Calculated properties

We ran DFT (PBEsol) on the neutral point defect Al$_\text{Co}$ (site 3 of 3) in AlCo$_5$MoTa in Amm2 (32-site supercell, all Δμ = 0 relative to the elemental phases) and found that its E$_{form}$ is 0.29 eV.
When a (11-20)-oriented surface of ScRbGeBr$_6$ in P312 (7.0 Å slab) is calculated with sX-LDA, the calculated bandgap is 3.78 eV.
When VCr in Cmmm is calculated with DFT (PBEsol), the cell volume per atom is 11.9 Å³/atom.
When MoPd2Ge3 in Pmc21 is calculated with hybrid DFT (HSE06), the calculated bandgap is 0.00 eV.
When GaV$_4$GeC$_2$ in P-6m2 is calculated with hybrid DFT (HSE06), the density of states within about 0.2 eV of the Fermi energy is 0.308 states/eV per atom.
When a vanadium-on-titanium substitution in TaTi$_2$Sc$_3$N$_6$ in C2/m (1 out of 6) is calculated with MACE-MPA-0 (machine-learned potential), the substitutional energy is 1.44 eV.
We ran DD-r²SCANH on the point defect P$_\text{Te}$ (site 3 of 4) in Cd$_5$MgS$_2$Te$_4$ in P3m1 (1 out of 12) and found that its calculated energy gap between occupied and unoccupied states is 0.000 eV.
We ran DFT (r2SCAN) on a vanadium-on-germanium substitution in stannite ZnCu$_2$GeTe$_4$ (1 out of 5) (remark: doubtful: the k-mesh, or the interpolation on it, may be too coarse) and found that its doped-site bond distance d$_{avg}$, averaged over the 4 nearest neighbours is 2.636 Å.
When a film, in (010) orientation, of BiPd$_4$Pt (about 8 Å thick, orientation given in the ordered crystal's axes, with gold in place of the outermost palladium) is calculated with HSE12, the density of states within about 0.2 eV of the Fermi energy is 0.423 states/eV per atom.
When a (101)-oriented surface of InPt$_2$Sc$_2$ in P4/mbm (12.1 Å slab) is calculated with DFT (LDA) (remark: doubtful: it includes the strain energy of another functional's geometry), the surface energy per unit area is 1.76 J/m2.
When a neutral Hf vacancy (next to 2 Al and 8 Ge) in Hf4AlGe7 in C2 (48-atom cell, from the pure elements) is calculated with vdW-DF-C09 (remark: doubtful: it includes the strain energy of another functional's geometry), the E$_{form}$ is 2.73 eV.
When the point defect Zn$_\text{Li}$ in LuLiC$_2$O$_6$ in R-3 (1 out of 4) is calculated with r²SCAN+D4, the substitutional energy is 4.82 eV.
When the (010) surface of RbC in Pnma (11.7 Å film) is calculated with DFT (PBEsol), the surface energy per unit area is 0.27 J/m2.
When a neutral Se vacancy (next to 3 In and 1 Sn) in SnGeIn4Se8 in R3m (28-atom cell) is calculated with DFT (r2SCAN), the density of states within about 0.4 eV of the Fermi energy is 0.071 states/eV per atom.
We ran DFT (r2SCAN) on the neutral point defect Pd$_\text{Ni}$ in Ni$_2$PdSi$_2$ in P4/mbm (calculated in a cell of 30 atoms) and found that its density of states within about 0.4 eV of the Fermi energy is 0.162 states/eV per atom.
We ran DFT (r2SCAN) on the point defect Co$_\text{Pd}$ (site 4 of 4) in Bi$_2$CuPd$_9$ in P4/mmm (1 out of 18) and found that its density of states within about 0.4 eV of the Fermi energy is 0.492 states/eV per atom, its spin polarization near the Fermi level is -14.18 %, its net spin magnetization integrated over the cell is 2.902 Bohr magnetons and its maximum site-projected spin moment is 2.263 Bohr magnetons.
When Sb substituting for Se (site 4 of 6) in a sheet of PdZrWSe6 (1 in 18) is calculated with DFT (PBEsol) (remark: doubtful), the vacuum work function is 5.27 eV.
We ran HISS on a (100)-oriented surface of Fr$_4$OCl$_2$ in I4/mmm (8.7 Å slab) and found that its E$_{vac}$ − E$_{VBM}$ is 3.00 eV.
When a (100)-oriented surface of Rb$_2$Si$_2$Se$_5$ in C2/c (7.9 Å slab) is calculated with DFT (PBEsol), the E$_{vac}$ − E$_{VBM}$ is 5.06 eV.
We ran DFT (r2SCAN) on NiPt$_2$Mg in P4/mmm and found that its a-axis lattice constant is 3.939 Å and its lattice parameter c is 3.641 Å.
We ran hybrid DFT (HSE06) on the point defect Sn$_\text{Zr}$ (site 1 of 2) in NbTi$_3$Zr$_2$N$_6$ in P3m1 (1 out of 8) and found that its density of states within about 0.4 eV of the Fermi energy is 0.295 states/eV per atom.
We ran DFT (LDA) on a (001)-oriented surface of Cu$_5$Au$_2$Pd$_4$ in C2/m (11.6 Å slab) and found that its density of states within about 0.2 eV of the Fermi energy is 0.359 states/eV per atom.
We ran hybrid DFT (HSE06) on a (110)-oriented surface of B2 ZnSc (9.3 Å slab) and found that its calculated bandgap is 0.00 eV.
We ran MS-PBEl on the neutral point defect S$_\text{In}$ in InSc$_4$C$_2$S in P-6m2 (32-site supercell, all Δμ = 0 relative to the elemental phases) (remark: doubtful: it includes the strain energy of another functional's geometry) and found that its E$_{form}$ is -0.86 eV.
We ran DFT (r2SCAN) on the neutral point defect As$_\text{In}$ (site 5 of 6) in GaIn$_6$As$_5$Sb$_2$ in Cm (42-site supercell, all Δμ = 0 relative to the elemental phases) and found that its E$_{form}$ is 2.08 eV.
We ran DFT (r2SCAN) on Y$_2$Cs$_2$S$_3$Te in P3m1 and found that its a-axis lattice constant is 4.185 Å and its lattice parameter c is 16.59 Å.
When PdLaP in P6$_3$/mmc is calculated with HISS, the calculated bandgap is 0.00 eV.
When the neutral point defect V$_\text{S}$ (next to 3 Hg and 1 Zn) in Zn$_2$Hg$_3$MgS$_6$ in Cm (calculated in a cell of 36 atoms) is calculated with GW (G0W0@r²SCAN), the calculated largest gap near E$_F$ is 2.040 eV and the calculated energy gap between occupied and unoccupied states is 2.040 eV.
We ran PET-OMAD-S (machine-learned potential) on a (001)-oriented surface of Ga$_2$Zn$_3$Ag$_2$ in C2/m (19.6 Å slab) and found that its surface energy per unit area is 0.80 J/m2.
We ran DFT (r2SCAN) on the point defect Cd$_\text{Au}$ (next to 4 Ag, 2 Au and 6 Zn) in Zn$_5$Ag$_2$Au$_5$ in C2/m (1 out of 15) and found that its density of states within about 0.4 eV of the Fermi energy is 0.263 states/eV per atom.
When the point defect Bi$_\text{As}$ (8-fold site) in WAs$_2$ (tungsten diarsenide) in C2/m (1 out of 24) is calculated with hybrid DFT (HSE06), the density of states within about 0.4 eV of the Fermi energy is 0.307 states/eV per atom.
We ran MACE-MPA-0 (machine-learned potential) on the neutral point defect Pb$_\text{I}$ (site 1 of 3) in Pb$_4$AsI$_5$ in P-1 (30-site supercell, all Δμ = 0 relative to the elemental phases) and found that its E$_{form}$ is 2.34 eV.